open-framework Si (Si24) [#63], uniaxially strained by -1.6% along [010] by r²SCAN → E_strained − E_unstrained 3.355 meV/atom, uniaxial normal stress (compression negative) -3.092 GPa
rhombohedral ordered Ga0.6In0.4As0.8Sb0.2 [#160] by LDA → calculated band-gap energy 0.0 eV
tetragonal CuAl3P2Se2 [#115] by r²SCAN → length of lattice vector a 3.887 angstrom, unit-cell parameter c 11.13 angstrom, ρ_calc 3.599 g/cm^3, mean NN distance 2.382 angstrom
In4NPAs2 [R3m], +2% uniaxial strain along [1-100], other dimensions held by GGA-PBEsol (remark: without LO-TO splitting) → highest phonon wavenumber at q = 0 (without LO–TO splitting) 487 1/cm
tetrarooseveltite (BiAsO4), -1% biaxial strain parallel to (110) by LDA → E_strained − E_unstrained 1.635 meV/atom, mean in-plane normal stress in the tension-positive convention -2.098 GPa
Mg2Zr2Cd [I4/mmm] by HSE06 → E_f 0.0 eV atom⁻¹
trigonal KLuSe2 [#164], +2% biaxial strain parallel to (10-10) by r²SCAN → ε(0) 12
cubic Pd7Ag [#225] by r²SCAN-L → atomic volume 16 Å³/atom
Y3In [P4/mmm] by r²SCAN → room-temperature resistivity 87 μΩ-cm
tetragonal ZrOTe [#129] by HSE06 → calculated band-gap energy 1.4 eV
monoclinic ordered Sc0.25In0.25Al0.5N [#10], +2% biaxial strain parallel to (001) by PBEsol on HSE06 bands+SOC → directionally averaged electron mobility at 300 K 124.1 cm² V⁻¹ s⁻¹, average in-plane electron mobility at 300 K (strain plane) 124.6 cm² V⁻¹ s⁻¹, electron mobility μ⊥ (perpendicular to the strained plane, T = 300 K) 123.1 cm² V⁻¹ s⁻¹, μh (300 K, directional average) 70.69 cm² V⁻¹ s⁻¹, in-plane averaged hole mobility μh (strained plane, T = 300 K) 31.17 cm² V⁻¹ s⁻¹, hole mobility μh normal to the plane of strain at 300 K 149.7 cm² V⁻¹ s⁻¹
orthorhombic ordered W0.5Mo0.5C [#38] by MS-PBEl (remark: doubtful: it includes the strain energy of another functional's geometry) → E_f -0.1 eV atom⁻¹
tetragonal LaAu2Ag2 [#139] by HSE06 → density of states within about 0.2 eV of the Fermi energy 0.354 states/eV per atom
tetragonal TaNiAl2 [#123] by PBEsol+DMFT → largest long-lived d-shell local moment in the paramagnetic state 0.034 μ_B, largest unscreened (instantaneous) d-shell local moment 0.921 μ_B, quasiparticle mass enhancement factor m*/mb 1.057
hexagonal Sc4O2SbTe [#187] by GGA-PBEsol (remark: doubtful) → e-ph resistivity at 300 K (I ∥ c) 142.0 μΩ-cm, λ 0.456
tetragonal ZrTiPd [#107] by HSE06 (remark: doubtful: it includes the strain energy of another functional's geometry) → E_f -0.5 eV atom⁻¹
cubic AgTl2AlF6 [#225] by GGA-PBEsol → atomic volume 15 Å³/atom
rhombohedral SrNiAuCd [#160], +4.5% biaxial strain parallel to (11-20) by HISS → lowest zone-center optical phonon frequency (negative if imaginary) 59.22 1/cm
W2SSe3 [P-1] by rVV10 → E_f -0.5 eV atom⁻¹
cubic LaInF6 [#225] by HSE06 → E_f -3.5 eV atom⁻¹
tetragonal Gd2YAg2Al [#107] by optB86b-vdW+U → calculated band-gap energy 0.0 eV
tetragonal SrHN [#107] by GGA-PBEsol → incompressibility 62 GPa
triclinic ZnInGaSe3Te [#1] by HSE06 → calculated direct gap Eg,dir 1.946 eV
cubic NbMnRuIr [#216] by HSE06 → net magnetization 1.2 μB/atom
cubic TaVMoIr [#216] by SCAN → atomic volume 15 Å³/atom
tetragonal KBa2SbO [#123] by ωB97X → calculated direct gap Eg,dir 4.727 eV
orthorhombic Ru7Rh [#35] by r²SCAN → atomic volume 14 Å³/atom
Ta2Ru [P-3m1] by HSE06 (remark: without LO-TO splitting) → highest phonon wavenumber at q = 0 (without LO–TO splitting) 212 1/cm
orthorhombic TiWC [#31] by PET-OMAD-S (machine-learned potential) → lowest zone-center optical phonon frequency (negative if imaginary) 110.5 1/cm
monoclinic InAl2N2P [#8] by HSE12s → calculated band-gap energy 0.0 eV
tetragonal RbNaCdSe2 [#119] by GGA-PBEsol → Debye temperature from elastic constants 160.3 K
TiNiAs [P63/mmc], on the lattice of HfNiAs by AM05 → density of states within about 0.2 eV of the Fermi energy 0.852 states/eV per atom, highest spin moment of any atom 0.000 μ_B